Computed values

According to DFT (r2SCAN), the (101) surface of tetragonal La₃Ag₂Zn in P4/mmm (10.6 Å film) has a surface energy per unit area of 1.1 J/m².